First-principles data

crystal, system, theory, remark, result
elementary step cyclo[C(CH2CH3)CHCH(O)CHCHCH]* + O* -> cyclo[C(CHCH3)CHCH(O)CHCHCH]* + OH* on the Mo(111) surface, -, optB88-vdW//rev-vdW-DF2, not checked against measurements, "reaction energy E_rxn, non-interacting separate adsorbates 0.14 eV"
Langmuir–Hinshelwood step cyclo[C(C(C)(CH3))CHCHC(C)CHCH](a) + O(a) → cyclo[C(C(C)(CH3))CHCC(C)CHCH](a) + OH(a) over Ru(10-11), -, rev-vdW-DF2, not checked against measurements, "reaction energy E_rxn, non-interacting separate adsorbates 0.65 eV"
loss of one hydrogen atom from CH3* to give CH2* + H* on Rh(111) precovered with CH3 at 7.9 per nm², simulation cell of 1.01 nm² in the surface plane, rev-vdW-DF2, "not checked against measurements; the layer rearranges into a higher form than its reference, and a lower one may exist; the search may have missed a lower arrangement of the layer", "reaction energy E_rxn, non-interacting separate adsorbates 0.18 eV"
bare W(110), "reaction Mo(CO)6 → Mo(CO)5* + CO* at a full inhibitor layer of aniline (bound by aniline → C6H6N* + ½ H2; 2.0 per nm²), 1.48 nm² cell", r2SCAN+rVV10, not checked against measurements; other bonds change too, energy change of reaction from isolated reactants to adsorbed products -4.59 eV
decomposition of adsorbed COH to adsorbed OH and adsorbed atomic carbon on Al-terminated Al3Ti(110), -, r2SCAN+rVV10//rev-vdW-DF2, not checked against measurements, "reaction energy E_rxn, non-interacting separate adsorbates -1.44 eV"
amorphous Al2O3 film surface with an areal OH density of 7.2/nm², "reaction MoCl5 → MoCl4* + Cl* at a full inhibitor layer of pivalic acid (bound by tBuCOOH + OH* → C5H9O2* + H2O; 3.6 per nm²), less one molecule per cell,, lateral cell area: 1.11 nm²", rev-vdW-DF2//r2SCAN+rVV10, "not checked against measurements; a surface atom is drawn up, over an unknown barrier; in the adsorbed product the ligand only bridges to the surface; one patch of a glass that a learned potential made; other bonds change too; the slab has a lower form", energy change of reaction from isolated reactants to adsorbed products -1.84 eV